anatase TiO2 with 2 Nd for Ti and 1 O vacancy in 8 formula units (lowest arrangement found, stress-free, space group P1, the ideal anatase cell's axes a ≤ b, single domain at 0 K and fixed strain) was studied in LDA (remark: the same calculation in r2SCAN+rVV10 missed its lab check; the anatase cell is probably only metastable; the anatase cell is partly reconstructed), where its lowest principal static dielectric constant equals 14.4, its second-largest eigenvalue of the total (electronic + ionic) dielectric tensor equals 18.8 and its highest principal value of the static permittivity tensor equals 21.5.